DFT results

β-Si3N4 [P63/m], Rh on Si's site, charge -1, spin 1, about C1 symmetry, nucleus: N with 2 Si at 1.67 to 1.68 Å and 1 Rh at 1.91 Å, 1.91 Å from the atom with the most spin by r2SCAN on HSE06 geometries -> ¹⁴N nuclear quadrupole coupling constant -1.73 MHz, atomic spin population (Voronoi partitioning) 0.193 electrons
2H-AlN, Al-site Zn next to N-site C, charge -1, spin 1/2, about C3v symmetry, nucleus: N with 3 Al at 1.85 to 1.86 Å and 1 Zn at 2.00 Å, 3.3 Å from the atom with the most spin, mean of 3 alike by r2SCAN on HSE06 geometries -> ¹⁴N nuclear quadrupole coupling constant 0.65 MHz, atomic spin population (Voronoi partitioning) 0.045 electrons
h-BN [P6₃/mmc], N-site O next to B-site Mg, at the measured lattice, charge -1, spin 1/2, about Cs symmetry, nucleus: N with 2 B at 1.38 to 1.39 Å and 1 Mg at 1.92 Å, 3.93 Å from the atom with the most spin, mean of 2 alike by r2SCAN on HSE06 geometries -> ¹⁴N nuclear quadrupole coupling constant -3.05 MHz, atomic spin population (Voronoi partitioning) 0.002 electrons
monoclinic ZrO₂ [P2₁/c], O-site N next to O-site F, charge +1, spin 1/2, on the O site with 3 Zr at a mean 2.09 Å and the O site with 3 Zr at a mean 2.09 Å, about C1 symmetry, nucleus: N with 3 Zr at 2.13 to 2.20 Å, part of the defect and with the most spin by r2SCAN on HSE06 geometries (remark: this charge is never the stable one) -> ¹⁴N nuclear quadrupole coupling constant 6.27 MHz, atomic spin population (Voronoi partitioning) 0.834 electrons
rutile SnO2 [P42/mnm], N on O's site next to Zn on Sn's site, charge -2, spin 1/2, about C2v symmetry, nucleus: N with 1 Zn at 2.06 Å and 2 Sn at 2.08 Å, part of the defect and with the most spin by r2SCAN on HSE06 geometries -> ¹⁴N nuclear quadrupole coupling constant 4.21 MHz, atomic spin population (Voronoi partitioning) 0.930 electrons
cubic MgO [Fm-3m], O-site N next to Mg-site Li, charge -1, spin 1/2, about C4v symmetry, nucleus: N with 5 Mg at 2.10 to 2.14 Å and 1 Li at 2.23 Å, part of the defect and with the most spin by r2SCAN on HSE06 geometries -> ¹⁴N nuclear quadrupole coupling constant 6.90 MHz, atomic spin population (Voronoi partitioning) 0.788 electrons
wurtzite GaN, Rh interstitial, charge 0, spin 1/2, about C1 symmetry, nucleus: N with 3 Ga at 1.85 to 2.10 Å and 1 Rh at 1.92 Å, 1.92 Å from the atom with the most spin by DD-PBE0 on HSE06 geometries (remark: the sign means little, as η is near 1) -> ¹⁴N nuclear quadrupole coupling constant -1.02 MHz
monoclinic HfO₂ [P2₁/c], N interstitial next to Hf-site Ti, charge 0, spin 1/2, about C1 symmetry, nucleus: N with 1 O at 1.32 Å, 1 Ti at 2.04 Å and 2 Hf at 2.24 to 2.45 Å, part of the defect and with the most spin by r2SCAN on HSE06 geometries (remark: this charge is never the stable one) -> ¹⁴N nuclear quadrupole coupling constant -4.28 MHz, atomic spin population (Voronoi partitioning) 0.542 electrons
Si2N2O [Cmc21], Mn on Si's site, charge +1, spin 1, about C1 symmetry, nucleus: N with 1 Mn at 1.75 Å and 2 Si at 1.75 to 1.77 Å, 1.75 Å from the atom with the most spin by r2SCAN on HSE06 geometries -> ¹⁴N nuclear quadrupole coupling constant 1.43 MHz, atomic spin population (Voronoi partitioning) 0.012 electrons